columbite-type tin(IV) oxide, -3% biaxial strain parallel to (100) / DFT (PBEsol) / strong-absorption onset (α = 10 μm⁻¹) 3.557 eV / R at 589 nm 15.50 % / index of refraction at 589 nm 2.290 / imaginary refractive index (589 nm) 0.132 / index of refraction at 193 nm 2.186 / imaginary refractive index (193 nm) 0.743; vs lab value: unstrained SnO2 (cassiterite, P42/mnm): refractive index = 2.03 (at 589 nm, mean index, natural mineral)
CdHgSe8Si2Tl4 [P-42m, no. 111] / SCAN / strong-absorption onset (α = 10 μm⁻¹) 2.128 eV / R at 589 nm 32.44 % / index of refraction at 589 nm 3.591 / index of refraction at 193 nm 1.672 / imaginary refractive index (193 nm) 1.946